When the Ta-W-Mo compound TaW2Mo3 (P4/mmm, tetragonal) is calculated with rev-vdW-DF2, the density of states within about 0.4 eV of the Fermi level is 0.499 states/eV per atom.
When Ag2CdSnTeS2Se (Cm, monoclinic) is calculated with HSE06, the energy of formation is -0.40 eV per atom.
When the Cd-Au-Sn compound CdAuSn (F-43m, cubic) is calculated with MS-PBEl, the density of states within about 0.4 eV of the Fermi level is 0.325 states/eV per atom.
We ran r2SCAN on a neutral O interstitial in Mo3VS6Se2 (P3m1) (36-atom cell) (remark: doubtful: the cells may differ in a second way, such as a distortion that only some of them made, so their differences needn't come from the stated change) and found that its density of states within about 0.4 eV of the Fermi level is 0.130 states/eV per atom, its spin polarisation near the Fermi level is -41.58 %, its net spin moment of the cell is 2.797 μB and its largest spin moment on one atom is 0.862 μB.